DFT results

formula & case & theory & remark & result \\
\hline
amorphous mixed oxide of indium, gallium and zinc in the atomic proportions 1:4:1 & O atom (neighbours Ga at 1.83 Å (which has 4 O), Ga at 1.86 Å (3 O), In at 2.21 Å (6 O); 2.3 Å from the defect) at an O vacancy (charge 0; the missing O was bonded to 3 Ga; nearest metals Ga at 1.6 Å, Ga at 1.7 Å, Ga at 2.4 Å, Ga at 2.8 Å and Ga at 3.2 Å) & LAK on r2SCAN geometries & such values missed their lab check; a learned potential made the glass & C_Q(¹⁷O) 6.75 MHz; quadrupole asymmetry parameter η 0.30 \\
amorphous In-Ga-Zn oxide (In:Ga:Zn = 3:1:1) & O atom (bonded to 1 In and 2 Ga at 1.80 to 2.11 Å), defect-free, quenched sample 3 & HSE06 on r2SCAN geometries & such values missed their lab check; a learned potential made the glass & C_Q(¹⁷O) 4.20 MHz \\
amorphous In-Zn oxide (In:Zn = 1:1) & O atom (bonded to 3 In and 1 Zn; 3.94 Å from the defect) at interstitial H (charge +1; as a hydroxyl; nearest metals Zn at 2.5 Å, Zn at 2.5 Å, In at 2.8 Å, In at 2.9 Å and In at 3.1 Å) & LAK on r2SCAN geometries & such values missed their lab check; a learned potential made the glass; the sign means little, as η is near 1 & C_Q(¹⁷O) -2.33 MHz \\
amorphous In-Ga-Zn oxide (In:Ga:Zn = 2:1:1) & O atom (bonded to 3 In and 1 Zn; 3.51 Å from the defect) at interstitial H (charge +1; as a hydroxyl; nearest metals In at 2.6 Å, In at 2.7 Å, In at 2.7 Å, Zn at 2.8 Å and Ga at 3.2 Å) & r2SCAN & such values missed their lab check; a learned potential made the glass & C_Q(¹⁷O) 2.74 MHz; quadrupole asymmetry parameter η 0.41 \\
amorphous mixed oxide of indium, gallium and zinc in the atomic proportions 1:1:4 & O atom (bonded to 1 In and 3 Zn; 3.48 Å from the defect) at interstitial H (charge -1; as H on metal; nearest metals Ga at 1.6 Å, Zn at 2.6 Å, Zn at 2.9 Å, Zn at 3.0 Å and Zn at 3.0 Å) & LAK on r2SCAN geometries & such values missed their lab check; a learned potential made the glass; usually not the lowest form at this charge & C_Q(¹⁷O) 3.27 MHz \\
InGaZnO$_4$ in a low-density amorphous state at 5.53 g/cm³ & O atom (bonded to 2 In, 1 Ga and 1 Zn; 3.56 Å from the defect) at an O vacancy (charge +2; the missing O was bonded to 3 In and 1 Ga; nearest metals In at 1.7 Å, Ga at 2.5 Å, In at 2.5 Å, In at 2.6 Å and Zn at 3.0 Å) & r2SCAN & such values missed their lab check; a learned potential made the glass; includes a lasting rearrangement of the glass & C_Q(¹⁷O) 1.89 MHz; quadrupole asymmetry parameter η 0.57 \\
amorphous mixed oxide of indium, gallium and zinc in the atomic proportions 4:2:3 & O atom (bonded to 2 In and 1 Ga; 3.67 Å from the defect) at interstitial H (charge +1; as a hydroxyl; nearest metals Zn at 2.4 Å, Zn at 2.5 Å, Ga at 2.6 Å, In at 2.7 Å and In at 2.8 Å) & HSE06 on r2SCAN geometries & such values missed their lab check; a learned potential made the glass & C_Q(¹⁷O) 5.27 MHz \\
amorphous mixed oxide of indium, gallium and zinc in the atomic proportions 5:1:6 & O atom (bonded to 1 In and 2 Zn; 2.84 Å from the defect) at an O vacancy holding one H (charge -1; as H on metal; the missing O was bonded to 1 In and 3 Zn; nearest metals Zn at 1.6 Å, Zn at 1.8 Å, In at 2.0 Å, Zn at 2.2 Å and Zn at 3.1 Å) & r2SCAN & such values missed their lab check; a learned potential made the glass; it may ionize in a larger cell; metals trap two of the electrons, and in HSE06 such forms are almost never as stable as charge +1 & C_Q(¹⁷O) -3.37 MHz; quadrupole asymmetry parameter η 0.83 \\
amorphous mixed oxide of indium, gallium and zinc in the atomic proportions 1:2:1 & O atom (bonded to 3 Ga; 3.49 Å from the defect) at an O vacancy (charge +2; the missing O was bonded to 3 Ga; nearest metals Ga at 2.5 Å, Ga at 2.6 Å, Ga at 2.8 Å, Zn at 3.5 Å and Ga at 3.6 Å) & LAK on r2SCAN geometries & such values missed their lab check; a learned potential made the glass; includes a lasting rearrangement of the glass & C_Q(¹⁷O) 5.29 MHz \\
amorphous mixed oxide of indium, gallium and zinc in the atomic proportions 3:1:2 & O atom (bonded to 4 In; 3.18 Å from the defect) at an O vacancy holding one H (charge -1; as H on metal; the missing O was bonded to 3 In and 1 Zn; nearest metals Zn at 1.7 Å, In at 2.1 Å, In at 2.4 Å, In at 2.5 Å and In at 3.5 Å) & r2SCAN & such values missed their lab check; a learned potential made the glass; it may ionize in a larger cell; metals trap two of the electrons, and in HSE06 such forms are almost never as stable as charge +1 & C_Q(¹⁷O) 1.78 MHz; quadrupole asymmetry parameter η 0.85 \\
In$_2$O$_3$ in the amorphous phase & O atom (bonded to 4 In; 3.77 Å from the defect) at interstitial H (charge +1; as a hydroxyl; nearest metals In at 2.6 Å, In at 2.6 Å, In at 2.8 Å, In at 2.8 Å and In at 3.5 Å) & LAK on r2SCAN geometries & such values missed their lab check; a learned potential made the glass & C_Q(¹⁷O) 2.16 MHz \\
amorphous In-Ga-Zn oxide (In:Ga:Zn = 1:1:2) & O atom (bonded to 1 In and 2 Zn at 1.88 to 2.06 Å), defect-free, quenched sample 3 & HSE06 on r2SCAN geometries & such values missed their lab check; a learned potential made the glass & C_Q(¹⁷O) 4.16 MHz \\
non-crystalline Ga-Zn oxide of metal composition Ga:Zn = 5:1 & O atom (bonded to 3 Ga at 1.84 to 1.94 Å), pristine, quenched model 2 & r2SCAN with semicore states & such values missed their lab check; a learned potential made the glass & C_Q(¹⁷O) 4.40 MHz \\
amorphous In-Zn oxide (In:Zn = 1:2) & O atom (bonded to 3 In and 1 Zn; 2.84 Å from the defect) at interstitial H (charge +1; as a hydroxyl; nearest metals Zn at 2.3 Å, Zn at 2.4 Å, In at 2.4 Å, Zn at 2.4 Å and In at 2.8 Å) & r2SCAN & such values missed their lab check; a learned potential made the glass & C_Q(¹⁷O) 2.49 MHz; quadrupole asymmetry parameter η 0.69 \\
amorphous In-Ga oxide (In:Ga = 1:5) & O atom (bonded to 1 In and 2 Ga at 1.85 to 2.10 Å), defect-free, quenched sample 2 & r2SCAN with semicore states & such values missed their lab check; a learned potential made the glass & C_Q(¹⁷O) 4.75 MHz \\
amorphous In-Zn oxide (In:Zn = 5:1) & O atom (bonded to 4 In; 3.80 Å from the defect) at an O vacancy holding one H (charge +1; as H on metal; the missing O was bonded to 4 In; nearest metals In at 2.2 Å, In at 2.3 Å, In at 2.5 Å, In at 2.7 Å and Zn at 2.9 Å) & HSE06 on r2SCAN geometries & such values missed their lab check; a learned potential made the glass & C_Q(¹⁷O) -2.54 MHz \\
non-crystalline In-Zn oxide of metal composition In:Zn = 1:3 & O atom (bonded to 1 In and 3 Zn; 3.69 Å from the defect) at interstitial H (charge +1; as a hydroxyl; nearest metals Zn at 2.5 Å, Zn at 2.5 Å, Zn at 2.6 Å, Zn at 2.6 Å and Zn at 2.6 Å) & r2SCAN & such values missed their lab check; a learned potential made the glass; includes a lasting rearrangement of the glass & C_Q(¹⁷O) 2.36 MHz; quadrupole asymmetry parameter η 0.66 \\
amorphous In-Ga-Zn oxide (In:Ga:Zn = 1:3:2) & O atom (bonded to 2 Ga and 1 Zn; 2.80 Å from the defect) at an O vacancy (charge +2; the missing O was bonded to 3 Ga; nearest metals Ga at 2.3 Å, Ga at 2.6 Å, Ga at 2.8 Å, Ga at 2.8 Å and Zn at 2.9 Å) & LAK on r2SCAN geometries & such values missed their lab check; a learned potential made the glass & C_Q(¹⁷O) 5.06 MHz \\
amorphous Ga2O3 & O atom (bonded to 3 Ga; 3.67 Å from the defect) at an O vacancy (charge +2; the missing O was bonded to 3 Ga; nearest metals Ga at 1.9 Å, Ga at 2.0 Å, Ga at 2.1 Å, Ga at 2.7 Å and Ga at 2.9 Å) & r2SCAN & such values missed their lab check; a learned potential made the glass & C_Q(¹⁷O) 5.49 MHz; quadrupole asymmetry parameter η 0.07 \\
non-crystalline In-Ga oxide of metal composition In:Ga = 3:1 & O atom (bonded to 2 In and 1 Ga; 3.09 Å from the defect) at interstitial H (charge -1; as a hydroxyl; nearest metals In at 2.6 Å, In at 2.7 Å, In at 2.8 Å, In at 2.9 Å and In at 3.1 Å) & r2SCAN & such values missed their lab check; a learned potential made the glass; it may ionize in a larger cell; metals trap two of the electrons, and in HSE06 such forms are almost never as stable as charge +1 & C_Q(¹⁷O) 4.56 MHz; quadrupole asymmetry parameter η 0.22 \\
amorphous mixed oxide of indium, gallium and zinc in the atomic proportions 1:3:6 & O atom (bonded to 3 Ga; 3.13 Å from the defect) at an O vacancy (charge 0; the missing O was bonded to 1 Ga and 3 Zn; nearest metals Zn at 1.5 Å, Ga at 1.5 Å, Zn at 2.0 Å, Zn at 2.3 Å and Zn at 3.4 Å) & LAK on r2SCAN geometries & such values missed their lab check; a learned potential made the glass & C_Q(¹⁷O) 4.90 MHz \\
amorphous mixed oxide of indium, gallium and zinc in the atomic proportions 5:1:3 & O atom (bonded to 2 In, 1 Ga and 1 Zn; 3.86 Å from the defect) at an O vacancy (charge +2; the missing O was bonded to 4 In; nearest metals In at 2.2 Å, In at 2.4 Å, In at 2.4 Å, In at 2.4 Å and Zn at 3.6 Å) & r2SCAN & such values missed their lab check; a learned potential made the glass & C_Q(¹⁷O) -2.59 MHz; quadrupole asymmetry parameter η 0.65 \\
amorphous mixed oxide of indium, gallium and zinc in the atomic proportions 2:2:1 & O atom (bonded to 1 In, 1 Ga and 1 Zn; to 2 In, 1 Ga and 1 Zn without the defect; 2.92 Å from the defect) at interstitial H (charge -1; as a hydroxyl; nearest metals Zn at 2.3 Å, Ga at 2.4 Å, Ga at 2.4 Å, In at 2.8 Å and In at 2.9 Å) & LAK on r2SCAN geometries & such values missed their lab check; a learned potential made the glass; it may ionize in a larger cell; metals trap two of the electrons, and in HSE06 such forms are almost never as stable as charge +1 & C_Q(¹⁷O) 4.82 MHz \\
amorphous mixed oxide of indium, gallium and zinc in the atomic proportions 2:1:3 & O atom (bonded to 2 Ga and 2 Zn; 2.45 Å from the defect) at interstitial H (charge -1; as a hydroxyl; nearest metals Ga at 2.4 Å, Zn at 2.5 Å, Zn at 2.5 Å, In at 2.5 Å and Zn at 2.6 Å) & r2SCAN & such values missed their lab check; a learned potential made the glass; it may ionize in a larger cell; metals trap two of the electrons, and in HSE06 such forms are almost never as stable as charge +1; includes a lasting rearrangement of the glass & C_Q(¹⁷O) -2.53 MHz; quadrupole asymmetry parameter η 0.65 \\
amorphous In-Ga-Zn oxide (In:Ga:Zn = 3:2:1) & O atom (bonded to 1 In, 1 Ga and 1 Zn; 2.74 Å from the defect) at an O vacancy (charge 0; the missing O was bonded to 2 In and 1 Zn; nearest metals In at 1.6 Å, In at 2.3 Å, Ga at 2.8 Å, Zn at 2.9 Å and Ga at 3.4 Å) & r2SCAN & such values missed their lab check; a learned potential made the glass & C_Q(¹⁷O) 4.24 MHz; quadrupole asymmetry parameter η 0.46 \\
amorphous mixed oxide of indium, gallium and zinc in the atomic proportions 2:1:2 & O atom (bonded to 1 In and 3 Zn; 3.74 Å from the defect) at interstitial H (charge -1; as a hydroxyl; nearest metals Zn at 2.4 Å, Zn at 2.4 Å, Zn at 2.6 Å, In at 2.9 Å and In at 3.0 Å) & LAK on r2SCAN geometries & such values missed their lab check; a learned potential made the glass; it may ionize in a larger cell; metals trap two of the electrons, and in HSE06 such forms are almost never as stable as charge +1; includes a lasting rearrangement of the glass & C_Q(¹⁷O) -2.30 MHz \\
amorphous mixed oxide of indium, gallium and zinc in the atomic proportions 4:1:1 & O atom (bonded to 1 In, 1 Ga and 2 Zn at 1.92 to 2.18 Å), pristine, quenched model 3 & r2SCAN with semicore states & such values missed their lab check; a learned potential made the glass & C_Q(¹⁷O) -1.85 MHz \\